Within DFT-PBEsol, tetragonal Nb₄MoIr₃ (I4/mmm) is found to have an electronic DOS in a window of about ±0.2 eV centered on the Fermi energy of 1.035 states/eV per atom.